bixbyite In2O3, point defect Cr_In, charge +2, spin 1/2, on the In site with 6 O at a mean 2.19 Å, about C2 symmetry, nucleus: In with 5 O at 2.14 to 2.17 Å, 3.47 Å from the atom with the most spin, mean of 2 alike by DD-PBE0 on HSE06 geometries -> e²Qq/h of ¹¹⁵In 252 MHz, net unpaired spin inside the atomic Voronoi polyhedron 0.002 electrons